Crystal  Case  Functional  Remark  Result
the reaction SiHF* → SiH* + F* on Si-terminated hexagonal MoSi2(10-11)  -  rev-vdW-DF2  this method missed its lab check  forward barrier E$_{a}$,fwd, referenced to the adsorbed reactant 0.34 eV
the reaction C2H2* → 2 CH* on Rh(111) precovered with 23.8 B per nm²  1.01 nm² cell  optB88-vdW//rev-vdW-DF2  the same calculation in rev-vdW-DF2 missed its lab check on clean surfaces' barriers; the surface itself rearranges; the layer rearranges into a lower form than its reference; the layer has a lower arrangement that the search missed; counts from the reactant's rearranged layer; the top may be too high, as its layer is in a higher form than the reactant's  forward barrier E$_{a}$,fwd, referenced to the adsorbed reactant 1.07 eV; reverse E$_{a}$ relative to isolated adsorbed products 0.98 eV
*SiHF → *SiF + *H over Mo(111)  -  rev-vdW-DF2  this method missed its lab check  forward barrier E$_{a}$,fwd, referenced to the adsorbed reactant 0.14 eV
the reaction cyclo[C(CHC)CHCCHCHCH]* → cyclo[C(CHC)CCCHCHCH]* + H* on Ru(10-11)  -  optB88-vdW//rev-vdW-DF2  the same calculation in rev-vdW-DF2 missed its lab check  forward barrier E$_{a}$,fwd, referenced to the adsorbed reactant 0.65 eV
*CH$_{2}$CHCCH → *CHCHCCH + *H over Ir(211)  -  optB88-vdW//rev-vdW-DF2  the same calculation in rev-vdW-DF2 missed its lab check  forward barrier E$_{a}$,fwd, referenced to the adsorbed reactant 0.74 eV; E$_{TS}$ relative to the gas-phase reactant -3.22 eV